First-principles data

Task: estimate the HSE06-D3(BJ)//r2SCAN+rVV10 with a CCSD(T) cluster correction result for the etch step (*O)3SiF + CH3F(g) → (*O)2SiF2 + *OCH3 (CH3F breaking the Si-O back bond) on α-cristobalite SiO2(101) with 4.9 single silanols per nm² (1.63 nm² cell) (remark: not checked against measurements).
Answer: ΔE_ads prior to reaction (< 0 when bound) -0.41 eV and ΔE (separated reactants → product) 0.22 eV

Q: What does RPBE//r2SCAN+rVV10 give for the reaction N-H* + AlMe2(OiPr) → N-AlMe(OiPr)* + CH4 (first ligand exchange) on Si(100)-(2×1), with one NH2 and one H on each dimer, and every NH2 on the same side of the row (1.18 nm² cell) (remark: not checked against measurements)?
A: The ΔE_ads of the pre-reaction complex (negative when bound) is -0.34 eV, the ΔE_rxn (separated reactants → separated products) is -0.73 eV, the reaction energy from separated reactants to separated products at the most favorable site found is -1.33 eV, the ΔE (separated reactants → adsorbed products, before desorption) is -0.60 eV and the volatile by-product desorption energy is -0.13 eV.

Q: What does RPBE//r2SCAN+rVV10 give for the reaction P(SiH3)3(g) + Cl* → P(SiH3)2* + SiH3Cl(g) (exchange with a surface group; the two bonds swap partners) at a surface Ge atom next to Si on Cl-covered Si(001)-2×1 (2.36 nm² cell) (remark: not checked against measurements)?
A: The adsorption energy of the reactant before it reacts (negative values mean binding) is 0.22 eV, the ΔE_rxn from the separated reactants to the separated products is 0.43 eV and the reaction energy ΔE, separated reactants → adsorbed products (before desorption) is 1.96 eV.